compound, symmetry, method, "⟨dNN⟩ (Mo site, 6-fold coordination) [Å]"
TiMoSe2Te2, P2/m, rVV10, 2.659
MoZrSe4, C2/m, r2SCAN+rVV10, 2.599